Simulation summary

B3LYP-D4/C-PCM predicts that the second transition state in the aqueous cleavage of the In-O bond of In(OH)2(H2O)-OSi(OH)3 (a cluster model of a silicate of In) by HF with H3O⁺ (3 further explicit waters, etchant at 1 mol/L, its parts already together, a path on which the metal first binds the new group; at this point: 2 H transfers) has a d(In–O) for the bond to the leaving group of 2.196 Å and a modulus of the imaginary frequency ω_i of 831 cm-1.
ωB97X-D3(BJ) predicts that In(CH3O)(CH3)2 + CH3OH → In(CH3O)2(CH3) + CH4 (gas-phase protonolysis) has an In-O distance (new bond, first product) of 1.98 Å, a Mayer bond order (MBO) of the newly formed In–O bond in the first product of 0.91, a q_In (Hirshfeld, product 1) of 0.74 e, a length of the newly formed H–C bond in the second product of 1.10 Å and a BO_Mayer(H–C) of the new bond in product 2 of 1.00.
B3LYP-D4/C-PCM predicts that the intermediate in the aqueous cleavage of the In-O bond of In(OH)2(H2O)-OSn(OH)3 (a cluster model of an oxide of In, Ga, Zn or Sn, such as IGZO or ITO) by H2O2 (keeping its O-O bond) (3 further explicit waters, etchant at 1 mol/L, a path on which the metal first binds the new group; at this point: with the bond whole and a new group other than water on the metal) has a d(In–O) for the bond to the leaving group of 2.170 Å.
B3LYP-D4/C-PCM predicts that the third transition state in the aqueous cleavage of the In-O bond of In(OH)2(H2O)-OIn(OH)2(H2O) (a cluster model of In2O3) by oxalic acid (3 further explicit waters, etchant at 1 mol/L, a path on which the metal first binds the new group; at this point: In-O breaks) has a d(In–O) for the bond to the leaving group of 2.914 Å and a modulus of the imaginary frequency ω_i of 66 cm-1.